{"formula": "α-quartz SiO₂", "case": "interstitial H (Hᵢ), charge 0, spin 1/2, about C2 symmetry, nucleus: O with 2 Si at 1.61 Å, 2.36 Å from the atom with the most spin, mean of 2 alike", "xc": "DD-PBE0 on HSE06 geometries", "remark": "this charge is never the stable one", "isotropic ¹⁷O hyperfine coupling a [MHz]": -16.1, "axial ¹⁷O hyperfine coupling b (A∥ = a + 2b) [MHz]": -4.22, "quadrupole coupling eQVzz/h of ¹⁷O [MHz]": -5.54, "net spin on the atom (in its Voronoi cell) [electrons]": 0.022}
{"formula": "low-density non-crystalline InGaZnO₄ (mass density 5.24 g/cm³)", "case": "O atom (bonded to 1 Ga and 2 Zn at 1.80 to 1.95 Å), defect-free, melt-quenched sample 3", "xc": "HSE06 on r2SCAN geometries", "remark": "such values missed their lab check; a learned potential made the glass; the sign means little, as η is near 1", "quadrupole coupling C_Q of ¹⁷O [MHz]": -3.78}
{"formula": "fluorite CaF₂", "case": "Zr substituting for Ca (Zr_Ca), optimal growth conditions for doping, Zr at 0 eV and Ca at -2.43 eV on a chemical-potential scale where the pure elements are 0", "xc": "r2SCAN with HSE06 band edges", "remark": "not checked against measurements", "formation energy with Fermi level at valence band top (charge +2) [eV]": -12.02, "formation energy with Fermi level at valence band top (charge +1) [eV]": -5.92, "formation energy with Fermi level at valence band top (charge 0) [eV]": 1.53, "formation energy with Fermi level in mid gap [eV]": -2.57}
{"formula": "gadolinium-doped ZrO₂ in the polar Pca2_1 phase, Gd on 6.25% of cation sites with compensating V_O on 1.56% of O sites", "case": "(111) thin film, in-plane biaxial strain -1%, one Zr₃₀Gd₂O₆₃ quasirandom supercell, homogeneous ferroelectric switching with the path passing through the tetragonal polymorph", "xc": "HSE06 on r2SCAN+rVV10 geometries", "remark": "not checked against measurements", "switching barrier [meV per formula unit]": 29.6}
{"formula": "amorphous HfO₂ with 6.7 OH/nm²", "case": "MoO2Cl2 adsorbed on a full inhibitor layer of (dimethylamino)trimethylsilane (bound by SiMe3(NMe2) + H* → SiC3H9* + C2H7N; 2.5 per nm²), less one molecule per cell,, A = 1.19 nm², P = 10 Pa", "xc": "transition-state theory on rev-vdW-DF2//r2SCAN+rVV10", "remark": "not checked against measurements; one patch of a glass that a learned potential made; with estimated vibrations", "log10 of the equilibrium fractional coverage by the intact molecule, ignoring reactions (400 °C)": -5.6}
{"formula": "V_O–2F complex near the a-SiO₂/a-InGaZnO₄ interface in model 2", "case": "5.7 Å deep in a-SiO₂, measured from interface 1", "xc": "r2SCAN meta-GGA", "remark": "one site in one model; shallow levels aren't counted", "stable charge across the gap of amorphous InGaZnO4 [e]": 0.00}
{"formula": "rutile TiO2 with 2 Al for Ti and 1 O vacancy in 8 formula units", "case": "lowest arrangement found, (101) film clamped to the lattice of IrO2, space group P1, the ideal rutile cell's axes", "xc": "DFT (PBEsol)", "remark": "the same calculation in r2SCAN+rVV10 missed its lab check; r2SCAN+rVV10 missed a lab check of how strain shifts anatase's soft mode; undoped rutile TiO2 comes out much too soft", "soft-mode frequency along a [cm-1]": 264, "soft-mode frequency along b [cm-1]": 264, "soft-mode frequency along c [cm-1]": 127, "soft-mode share of the ionic permittivity along a": 0.15, "soft-mode share of the ionic permittivity along b": 0.17, "soft-mode share of the ionic permittivity along c": 0.42}
{"formula": "amorphous Ga-Zn oxide (Ga:Zn = 2:1)", "case": "O atom (bonded to 3 Ga; 2.90 Å from the defect) at interstitial H (charge -1; as H on metal; nearest metals Ga at 1.6 Å, Ga at 1.9 Å, Ga at 2.6 Å, Zn at 2.7 Å and Zn at 3.2 Å)", "xc": "r2SCAN meta-GGA", "remark": "such values missed their lab check; a learned potential made the glass; usually not the lowest form at this charge", "quadrupole coupling C_Q of ¹⁷O [MHz]": 3.66, "field-gradient asymmetry η": 0.75}
{"formula": "gas-phase DEA reaction WF₃Cl + e⁻ → WF₂Cl⁻ + F", "xc": "ωB97M-V//ωB97X-D3(BJ)", "remark": "not checked against measurements; a ground state's spin is unsure", "thermochemical threshold energy at 0 K [eV]": 3.83}
{"formula": "Mo", "sg": "Im-3m", "case": "freestanding (110) thin film (t = 1.78 nm), 8 layers of atoms, upper face decorated with ordered fluorine adatoms (7.1 nm⁻²), J ∥ [1-1-1], T = 300 K", "xc": "PBEsol on rescaled r2SCAN geometries", "remark": "not checked against measurements", "ballistic conductance per width (Fermi level shifted by -0.2 eV) [G₀/nm]": 24.7, "ballistic conductance per width (Fermi level shifted by -0.1 eV) [G₀/nm]": 24.9, "ballistic conductance per width (Fermi level shifted by +0.1 eV) [G₀/nm]": 25.0, "ballistic conductance per width (Fermi level shifted by +0.2 eV) [G₀/nm]": 26.8}
{"formula": "reaction Ru(C2H5)Cp(CO)2* → Ru(CH3CH)Cp(CO)2* + H* on Ru(10-15)", "xc": "RPBE//rev-vdW-DF2", "remark": "this method puts whole depositions too far uphill", "reaction energy (each species adsorbed separately) [eV]": -0.42}
{"formula": "Rh", "sg": "Fm-3m", "case": "La diffusion via vacancies, Rh-site substitutional–vacancy pair, vacancy also on the Rh site", "xc": "r2SCAN meta-GGA", "remark": "this method missed its lab check on differences between solutes", "activation energy of diffusion with equilibrium vacancies [eV]": 2.70, "activation energy of diffusion at a fixed vacancy concentration [eV]": 0.86}
{"formula": "Mo(NH₃)F₃(ads) on β-Mo₂N(001) (Mo/N-term.)", "xc": "rev-vdW-DF2", "shortest bond from adsorbate Mo to surface Mo [Å]": 2.31, "shortest bond from adsorbate F to surface Mo [Å]": 2.04, "longest Mo-F bond length within the adsorbate [Å]": 2.38, "Mo-N bond length within the adsorbate [Å]": 2.25, "N-H bond length within the adsorbate [Å]": 1.02}
{"formula": "amorphous Ta₂O₅ with 4.7 OH/nm²", "case": "reaction MoOF4 → MoOF3* + F*, A = 1.27 nm² per cell", "xc": "HSE06-D3(BJ)//r2SCAN+rVV10", "remark": "r2SCAN+rVV10 missed its lab check on barriers; one patch of a glass that a learned potential made; the slab has a lower form", "transition-state energy (relative to the separated reactants) [eV]": -1.10}
{"formula": "the gas-phase dissociative electron attachment e⁻ + MoCp2Cl2 → MoCp2Cl⁻ + Cl", "xc": "B2GP-PLYP-D3(BJ)//ωB97X-D3(BJ)", "remark": "not checked against measurements", "thermochemical threshold energy at 0 K [eV]": 1.87}
{"formula": "CsCl-type CaPd", "sg": "Pm-3m", "case": "r2SCAN structure", "xc": "LAK + Boltzmann transport with a constant mean free path", "remark": "the same calculation in r2SCAN missed its lab check", "ordinary weak-field Hall coefficient at 295 K (negative if electron-like) [×10⁻¹⁰ m³/C]": -1.14}
{"formula": "lithium–platinum neutral-atom pair in isolation", "case": "lowest potential curve found, separated-atom asymptote set to zero", "xc": "scalar-relativistic PBE0", "remark": "not checked against measurements", "interaction energy (0.125 Å apart) [eV]": 9658.4, "interaction energy (0.15 Å apart) [eV]": 6858.4, "interaction energy (0.2 Å apart) [eV]": 3786.2, "interaction energy (0.25 Å apart) [eV]": 2312.9, "interaction energy (0.3 Å apart) [eV]": 1518.6, "interaction energy (0.35 Å apart) [eV]": 1039.4}
{"formula": "bond scission in a free H₃PO₄ molecule to form PO(OH)₂ and OH", "case": "parent molecule: phosphoric acid", "xc": "ωB97M-V//ωB97X-D3(BJ)", "remark": "not checked against measurements", "bond dissociation energy at 0 K [eV]": 5.18}
{"formula": "F atom elimination upon electron attachment to isolated SnF₄(NH₃) yielding SnF₃(NH₃)⁻ as fragments held weakly together", "xc": "r2SCAN-D4//ωB97X-D3(BJ)", "remark": "not checked against measurements", "thermochemical threshold energy at 0 K [eV]": 1.35}
{"formula": "bare W(110)", "case": "one impact of a neutral 25 eV Ar atom, incident along the normal, on a line that passes 0.87 Å from W at the top and 0.84 Å from W 2.1 Å below the top, slab at 0 K, depths below the host's highest atom, negative above it", "xc": "r2SCAN molecular dynamics", "remark": "one trajectory, not a mean", "kinetic energy of the projectile (at 36.6 fs) [eV]": 9.65, "kinetic energy of the projectile (at 45.7 fs) [eV]": 10.79, "kinetic energy of the projectile (at 62.5 fs) [eV]": 14.39, "kinetic energy of the projectile (at 77.8 fs) [eV]": 15.20, "kinetic energy of the projectile (at 85.4 fs) [eV]": 15.28, "kinetic energy of the projectile (at 100.5 fs) [eV]": 15.28}
{"formula": "beta-Ga₂O₃ (010) (clean surface)", "case": "surface Ga atom (bonded to 5 O; 1.7 Å below the adsorbate-free surface's top heavy atom) beside the adsorbed product of the step HfCl4 → HfCl3* + Cl*, surface coverage 0.73 nm⁻²", "xc": "r2SCAN+rVV10", "remark": "the surface is metastable, as it has a lower form; the product may have lower forms", "shortest bond length Ga-O [Å]": 1.85, "longest bond length Ga-O [Å]": 2.07}
{"formula": "Si(111) covered by 1 ML H (one per top Si atom)", "case": "etch step (*Si)SiBr3 + HF(g) + H2O(g) → *SiH + H2O(g) + SiBr3F(g) (HF breaking the last Si-Si back bond, with H2O as the proton's relay), surface area of 1.15 nm² per cell", "xc": "ωB97M-V//r2SCAN+rVV10", "remark": "r2SCAN+rVV10 missed its lab check on barriers; a higher saddle may lie on the way; the saddle covers only a later part of the step", "activation barrier (from the adsorbed state) [eV]": 2.19, "transition-state energy (relative to the separated reactants) [eV]": 1.48}
{"formula": "clean C54-TiSi₂(001)", "case": "reaction [C2H3O2]* + Hf(NMe2)4 → NMe2* + [C2H3O2]Hf(NMe2)3* (Hf(NMe2)4 = tetrakis(dimethylamido)hafnium) at a full inhibitor layer of acetic acid (bound by AcOH → C2H3O2* + H*; 3.2 per nm²), less one molecule per cell,, A = 1.57 nm² per cell", "xc": "r2SCAN+rVV10", "remark": "not checked against measurements; the slab has a lower form", "reaction energy (from the separated reactants to the adsorbed products) [eV]": -1.26}
{"formula": "addition of one CH₂N₅⁻ ligand to [Cu(CH₂N₅)(H₂O)₅]⁺ in water to form neutral [Cu(CH₂N₅)₂(H₂O)₃] with loss of 2 H₂O", "case": "ligand, in any protonation state: 5-aminotetrazolate", "xc": "LC-ωPBE-D3(BJ)/SMD//B3LYP-D4 with no outer waters", "remark": "the same calculation in ωB97M-V/SMD missed its lab check; the method's mean absolute error on like measurements is 8.8 log units", "log10 of the binding constant at 25 °C": 9.7}